First-principles data

AlCpI2 adsorbed on Al-terminated Ni2Al3(10-11) was studied in detailed balance with unit sticking on optB88-vdW//rev-vdW-DF2 (remark: the same calculation in rev-vdW-DF2 missed its lab check on binding energies; an adsorbate's ring lies on the surface, and has nearly left its metal; some starts fell apart, so it may be short-lived), where its lg(k_des/s⁻¹) at T = 200 °C equals -11.8, its lg(k_des/s⁻¹) at T = 300 °C equals -6.4 and its lg(k_des/s⁻¹) at T = 400 °C equals -2.7.